Calculated properties

Crystal  Space group  System  Theory  Remark  Result
Bi₄TeSe₅  Cm  -  optB86b-vdW  -  formation energy -0.35 eV atom⁻¹
SrCaInN  Cmcm  Mg_Ca defect, 1-in-8 replacement  r2SCAN meta-GGA  -  near-Fermi-level density of states (DOS, window half-width ≈ 0.4 eV) 0.269 states/eV per atom
Lu₃Au₃Sb₄  I-43d  Hf_Lu defect, 1-in-12 replacement  r²SCAN-L  doubtful: it includes the strain energy of another functional's geometry  substitutional energy 1.99 eV
orthorhombic YTiO₃  -  Mo_Ti defect, 1-in-8 replacement  WC  doubtful: the moment doesn't fit the electron count, so bands are partly filled on this k-mesh  total spin magnetic moment of the cell 8.752 Bohr magnetons; maximum site-projected spin moment 1.735 Bohr magnetons